r2SCAN gives an In atom (neighbours O at 2.10, 2.17 and 2.28 Å; nearest metal Zn at 3.33 Å; 2.19 Å from the defect) with the most spin in its sphere at an O vacancy holding one H (charge 0; as H on metal; the missing O was bonded to 2 In and 1 Zn; nearest metals Zn at 1.9 Å, In at 2.2 Å, In at 2.2 Å, In at 3.2 Å and Zn at 3.2 Å) in low-density amorphous structure of InGaZnO4 at 5.53 grams per cubic centimetre (remark: not checked against measurements; a learned potential made the glass; it may ionize in a larger cell; this method's Ga and In couplings were 30 to 70% too small in two measured radicals; the isotropic part lacks core polarization; this form is never the stable one in HSE06) an isotropic ¹¹⁵In HFCC of 8593 MHz, a weakest principal hyperfine coupling to the indium-115 nucleus of 8519 MHz, a principal ¹¹⁵In hyperfine coupling constant of intermediate magnitude of 8520 MHz and a ¹¹⁵In HFCC (largest-magnitude principal component) of 8740 MHz.